HSE06 predicts that SnCoMn₂ (F4̄3m) (+2% biaxial strain in the (111) plane, other dimensions held) has a calculated bandgap energy of 0.00 eV.
PBEsol predicts that La₂NSeF (C2/m) has a mean high-frequency relative permittivity of 6.278 and a long-wavelength index of refraction (isotropic average) of 2.506.